Calculated properties

## TaW3S4Se4 [Pm, no. 6], Bi substitutional on W (BiW) (site 3 of 3), 1 in 6
optB88-vdW results
remark: doubtful: it includes the strain energy of another functional's geometry
substitution energy: 5.39 eV

## Ge5Si2 [Cm, no. 8], As substitutional on Si (AsSi) (site 3 of 4), 1 in 12
DFT-r2SCAN results
substitution energy: 0.62 eV

## hexagonal-diamond Ge, Pb substitutional (PbGe), 1 in 48
DFT-r2SCAN results
substitution energy: 0.88 eV

## Au3Ag [I4/mmm, no. 139], In substitutional on Au (InAu) (site 1 of 2), 1 in 24
mBEEF results
remark: doubtful: it includes the strain energy of another functional's geometry
substitution energy: -0.53 eV

## Ti3SiO8 [Pm, no. 6], vanadium substitutional on Ti (site 3 of 3), 1 in 6
WC results
remark: doubtful: it includes the strain energy of another functional's geometry
substitution energy: 2.62 eV

## Sr6Ga5N [R-3c, no. 167], In substitutional on Ga (InGa) (3-fold site), 1 in 10
DFT-r2SCAN results
substitution energy: -0.07 eV

## ZrNbGa [I4/mmm, no. 139], Al substitutional on Ga (AlGa), 1 in 10
MACE-MPA-0 (machine-learned potential) results
substitution energy: 0.45 eV

## Hf2Ge [I4/mcm], Ca substituting for Hf, 1 in 16
MACE-MPA-0 (machine-learned potential) results
substitution energy: 1.75 eV

## WAl12 [Im-3, no. 204], Pb substitutional on Al (PbAl), 1 in 24
r2SCAN+SOC results
remark: doubtful
substitution energy: 1.35 eV

## AgInSeTe [R3m, no. 160], I substitutional on Te (ITe), 1 in 7
DFT-r2SCAN results
substitution energy: -0.55 eV

## CaCuO2 [P4/mmm, no. 123], Ni substitutional on Cu (NiCu), 1 in 8
DFT-PBEsol results
remark: doubtful
substitution energy: -0.03 eV

## Ag4CdGe2S7 [Cc, no. 9], B substitutional on Ge (BGe) (site 2 of 2), 1 in 4
DFT-HSE06 results
remark: doubtful: it includes the strain energy of another functional's geometry
substitution energy: 1.42 eV

## PtS [P42/m, no. 84], Ta substitutional on Pt (TaPt) (site 1 of 3), 1 in 16
DFT-HSE06 results
remark: doubtful: it includes the strain energy of another functional's geometry
substitution energy: 1.78 eV

## titanite-type CaGe2O5 [C2/c, no. 15], Se substitutional on Ge (SeGe) (6-fold site), 1 in 8
DFT-HSE06 results
remark: doubtful: it includes the strain energy of another functional's geometry
substitution energy: 5.11 eV

## B2 FeSi, Sn substitutional on Si (SnSi), 1 in 16
DFT (LDA) results
remark: doubtful: it includes the strain energy of another functional's geometry
substitution energy: 3.02 eV

## AgZn2MnS4 [I-42m, no. 121], In substitutional on Zn (InZn), 1 in 8
vdW-DF-C09 results
remark: doubtful: it includes the strain energy of another functional's geometry
substitution energy: 0.10 eV

## Pd2AgTe4 [Fd-3m], Bi substituting for Ag, 1 in 8
r2SCAN+SOC results
remark: doubtful: it includes the strain energy of another functional's geometry
substitution energy: 0.60 eV

## TaCo2 [Fd-3m, no. 227], Re substitutional on Co (ReCo), 1 in 16
SevenNet-l3i5 (machine-learned potential) results
substitution energy: -0.07 eV

## Pb3O4 [Pbam, no. 55], Hf substitutional on Pb (HfPb) (site 1 of 2), 1 in 12
DFT-HSE06 results
remark: doubtful: it includes the strain energy of another functional's geometry
substitution energy: -7.94 eV

## Sc12ZnIn3 [P4/mmm, no. 123], Mg substitutional on In (MgIn) (site 2 of 2), 1 in 6
DFT-PBEsol results
substitution energy: 1.45 eV

## RuIr6Ga [P4/mmm], Hg substituting for Ga, 1 in 4
DFT-HSE06 results
remark: doubtful: it includes the strain energy of another functional's geometry
substitution energy: 2.86 eV

## CaTeO4 [P2/c, no. 13], Sc substitutional on Ca (ScCa), 1 in 8
r2SCAN+D3(BJ)-ATM results
substitution energy: -0.44 eV

## wolframite-type ScTaO4 [P2/c, no. 13], Lu substitutional on Sc (LuSc), 1 in 4
r2SCAN+D3(BJ)-ATM results
substitution energy: -0.10 eV

## pyrite-type PdN2 [Pa-3, no. 205], H substitutional on N (HN), 1 in 32
DFT-PBEsol results
remark: doubtful
substitution energy: 0.73 eV